{"compound": "Mn_Mo + H adatom pair in a suspended 2H-MoSe₂ monolayer", "method": "HSE06", "remark": "the same atoms are lower as another defect; such sites, shapes and spins missed their lab check", "d(H–Se) to the nearest neighbour at q = -1 [Å]": 1.49, "H atom height h relative to the outer atomic plane of the sheet at charge -1 [Å]": 1.20, "Bader charge of the H atom in charge state -1 [e]": -0.09, "d(Mn–Se) to the nearest neighbour at q = -2 [Å]": 2.42, "Bader charge of the Mn atom in charge state -2 [e]": 1.07, "d(H–Se) to the nearest neighbour at q = -2 [Å]": 1.49}